- MgAlCrO4 spinel (space group Imma, #74), temperature: 300 K: r2SCAN+U a-axis lattice thermal conductivity 38 W/m·K, κ_L along b 44 W/m·K, lattice thermal conductivity along the c axis 43 W/m·K
- Ga2 Ge1 O5 (space group Cmcm, #63): DFT (r2SCAN) phonon contribution to the Helmholtz free energy (T = 50 K) 74 meV/atom, phonon contribution to the Helmholtz free energy (T = 100 K) 73 meV/atom, phonon contribution to the Helmholtz free energy (T = 200 K) 65 meV/atom, phonon contribution to the Helmholtz free energy (T = 298 K) 51 meV/atom, phonon contribution to the Helmholtz free energy (T = 600 K) -29 meV/atom, phonon contribution to the Helmholtz free energy (T = 1000 K) -188 meV/atom